{"formula": "CaMg14CoO16", "sg": "P4/mmm", "xc": "r²SCAN+U", "rms displacement of Ca along c at 298 K [Å]": 0.051, "rms vibrational amplitude of calcium in a direction perpendicular to c at 298 K [Å]": 0.058, "rms displacement of Mg along c at 298 K [Å]": 0.067, "rms vibrational amplitude of magnesium in a direction perpendicular to c at 298 K [Å]": 0.065, "rms displacement of Co along c at 298 K [Å]": 0.062, "rms vibrational amplitude of cobalt in a direction perpendicular to c at 298 K [Å]": 0.061}
{"formula": "CsHoSiS4", "sg": "P212121", "xc": "r²SCAN+rVV10", "percentage change in lattice constant a for a volume change of 1%": 0.33, "percent change in lattice parameter b per 1% change in volume": 0.24, "percent c-axis strain at 1% volumetric strain": 0.44}
{"formula": "Cu2ZnSnTe2Se2", "sg": "Fmm2", "xc": "r²SCAN+rVV10", "remark": "may be too low, without LO-TO splitting", "phonon cut-off frequency ν_max [cm^-1]": 223}
{"formula": "In2TeS5", "sg": "P1", "case": "electrons", "xc": "r²SCAN + spin-orbit coupling", "Seebeck coefficient α for a doping density of 1e+18/cm³ at 900 K [μV K⁻¹]": -711, "Seebeck coefficient α for a doping density of 1e+19/cm³ at 900 K [μV K⁻¹]": -512, "Seebeck coefficient α for a doping density of 1e+20/cm³ at 900 K [μV K⁻¹]": -315, "Seebeck coefficient α for a doping density of 1e+21/cm³ at 900 K [μV K⁻¹]": -126}
{"formula": "Ca3Zn2P4", "sg": "C2/m", "xc": "r2SCAN meta-GGA", "one-dimensional rms displacement of Ca atoms at 298 K [Å]": 0.096, "one-dimensional rms displacement of Zn atoms at 298 K [Å]": 0.095, "one-dimensional rms displacement of P atoms at 298 K [Å]": 0.089}
{"formula": "full-Heusler Fe2NbAl", "xc": "r2SCAN meta-GGA", "strongest IR peak position [cm^-1]": 245, "IIR of the strongest band [km/mol]": 4076, "sum of infrared (IR) band intensities [km/mol]": 5309, "highest LO frequency of the IR-active modes [cm^-1]": 383}
{"formula": "Hg3BeTe4", "sg": "I-42m", "case": "holes", "xc": "HSE06 + spin-orbit coupling", "maximum power factor per unit relaxation time (PF/τ) at 300 K [×10¹⁰ W/(m K² s)]": 5.0, "maximum power factor per unit relaxation time (PF/τ) at 600 K [×10¹⁰ W/(m K² s)]": 14, "maximum power factor per unit relaxation time (PF/τ) at 900 K [×10¹⁰ W/(m K² s)]": 26}
{"formula": "CaSnS2", "sg": "P21/m", "case": "calculated at 300 K", "xc": "r²SCAN+rVV10", "lattice thermal conductivity [W/mK]": 2.0, "κL (isotopically pure) [W/mK]": 2.1, "phonon thermal conductivity κph in grains of size 100 nm [W/mK]": 1.7, "lattice thermal diffusivity [mm²/s]": 1.2, "heat capacity at constant volume (Cv) [MJ/(m³ K)]": 1.65, "mode-heat-capacity-weighted average anharmonic linewidth as a percentage of frequency": 4.6}
{"formula": "LaOS", "sg": "Cmce", "xc": "r²SCAN + spin-orbit coupling", "Seebeck coefficient along a at zero doping and T = 900 K [μV K⁻¹]": -728, "intrinsic Seebeck coefficient along the b axis at 900 K [μV K⁻¹]": -72, "c-axis Seebeck coefficient αc (undoped, T = 900 K) [μV K⁻¹]": -91}
{"formula": "Ca2Mo3O8", "sg": "P63mc", "case": "calculated at 600 K", "xc": "r²SCAN+U", "lattice thermal conductivity [W/mK]": 3.4, "κL (isotopically pure) [W/mK]": 3.4, "phonon thermal conductivity κph in grains of size 100 nm [W/mK]": 2.7, "lattice thermal diffusivity [mm²/s]": 1.2, "heat capacity at constant volume (Cv) [MJ/(m³ K)]": 2.80, "mode-heat-capacity-weighted average anharmonic linewidth as a percentage of frequency": 3.6}
{"formula": "Ba4TeSeI2", "sg": "P2/m", "case": "calculated at 300 K", "xc": "r²SCAN+rVV10", "heat-carrier mean free path (median) [nm]": 27, "median group velocity of heat-carrying phonons [km/s]": 1.7, "τ_median of heat-conducting phonons [ps]": 15}
{"formula": "Ti8AlC4", "sg": "I4/m", "xc": "r2SCAN meta-GGA", "phonon free energy at 50 K [meV per atom]": 67, "phonon free energy at 100 K [meV per atom]": 66, "phonon free energy at 200 K [meV per atom]": 59, "phonon free energy at 298 K [meV per atom]": 44, "phonon free energy at 600 K [meV per atom]": -38, "phonon free energy at 1000 K [meV per atom]": -202}